Formula; Symmetry; System; Theory; Remark; Result
anatase TiO2; I41/amd; Sn on Ti's site, charge +1, spin 1/2, about C2v symmetry, nucleus: Ti with 6 O at 1.81 to 2.13 Å, 2.13 Å from the atom with the most spin, mean of 2 alike; HSE06; -; "p-projected spin magnetization within the atom's PAW sphere -0.003 electrons; Nd↑ − Nd↓ in the atom's PAW sphere -0.019 electrons"
beta-gallium sesquioxide; -; Al-vacancy pair (Al_Ga–V_Ga), charge -1, spin 1, on the Ga site with 4 O at a mean 1.84 Å and the Ga site with 4 O at a mean 1.84 Å, about C2h symmetry, nucleus: O with 4 Ga at 1.88 to 2.10 Å, 2.73 Å from the atom with the most spin, mean of 4 alike; HSE06; -; p-projected spin magnetization within the atom's PAW sphere 0.022 electrons
wurtzite AlN; P63mc; vacancy of N, charge 0, spin 1/2, about Cs symmetry, nucleus: N with 4 Al at 1.88 to 1.90 Å, 3.59 Å from the atom with the most spin, mean of 2 alike; HSE06; -; p-projected spin magnetization within the atom's PAW sphere 0.013 electrons
monoclinic indium gallium zinc oxide; P2/m; Al-Zn pair (Al_Ga–Zn_Ga), Ga and Zn ordered in rows, charge 0, spin 1/2, about Cs symmetry, nucleus: O with 1 Al at 1.84 Å and 2 Zn at 2.09 to 2.10 Å, with the most spin; HSE06; -; p-projected spin magnetization within the atom's PAW sphere 0.630 electrons
α-quartz silicon(IV) oxide; -; O-O pair (O_i–O_i), charge 0, spin 1, about C1 symmetry, nucleus: O with 2 Si at 1.61 to 1.62 Å, 2.41 Å from the atom with the most spin; HSE06; -; p-projected spin magnetization within the atom's PAW sphere 0.010 electrons
monoclinic hafnium zirconate; Pc; Cu replacing Hf (Cu_Hf), polar orthorhombic phase, Hf and Zr in alternate (001) planes, charge +2, spin 3/2, about C1 symmetry, nucleus: O with 2 Zr at 2.09 Å, 1 O at 2.19 Å and 1 Hf at 2.65 Å, 3.56 Å from the atom with the most spin; HSE06; a lower, rearranged state exists; p-projected spin magnetization within the atom's PAW sphere 0.528 electrons
sinoite (disilicon dinitride oxide); -; C-vacancy pair (C_N–V_N), charge -1, spin 1/2, about C1 symmetry, nucleus: N with 3 Si at 1.70 to 1.77 Å, 4.47 Å from the atom with the most spin; HSE06; -; p-projected spin magnetization within the atom's PAW sphere 0.034 electrons
β-Si3N4; P63/m; C on Si's site next to O on N's site, charge -2, spin 1/2, on the N site with 3 Si at a mean 1.74 Å, about C1 symmetry, nucleus: O with 2 Si at 1.59 to 1.64 Å, part of the defect, 2.4 Å from the atom with the most spin; HSE06; -; p-projected spin magnetization within the atom's PAW sphere 0.017 electrons